Calculations on rhombohedral scandium indium nitride (Sc3In2N5) (R-3m) (-2.4% uniaxial strain along [0001]) with GGA-PBEsol yield an average volume per atom of 11.6 Å^3/atom.